| Formula | Space group | Method | Electron effective mass [m0] |
|---|---|---|---|
| orthorhombic gadolinium uranium sulfide Gd2US5 | Pnma, orthorhombic | DFT (r2SCAN) | 1.10 |
| orthorhombic F1 Nb3 O7 | Cmmm, orthorhombic | DFT (r2SCAN) | 0.51 |
| monoclinic lithium yttrium plutonium telluride Li3Y2PuTe6 | C2/m, monoclinic | r2SCAN+rVV10 | 12.00 |
| SrFeF6 | P-1 | r2SCAN+U | 3.00 |
| tetragonal As1 At1 Zn2 | I-42d, tetragonal | r2SCAN+rVV10 | 0.09 |
| La2Pa2O7 | Fd-3m | DFT (r2SCAN) | 23.00 |
| monoclinic cesium cobalt rhodium chloride CsCoRhCl6 | C2, monoclinic | r2SCAN+U+rVV10 | 11.00 |
| NpOAt | P4/nmm | r2SCAN+rVV10 | 9.80 |